[a collision-limit estimate on PBE0-D3(BJ) with Lindemann falloff] the gas-phase reaction Ir(Me-amd)(CO)2 → Ir(Me-amd)(CO) + CO, Me-amd: N,N'-dimethylacetamidinate (remark: not checked against measurements): log10 of an upper bound on the rate constant in s⁻¹ (300 °C, in 100 Pa of N2) = -8.5